With GGA-PBEsol, we obtain for Pt3GeBi5 [P31m] a lowest optical phonon at the zone centre (negative if imaginary) of 49.11 cm⁻¹.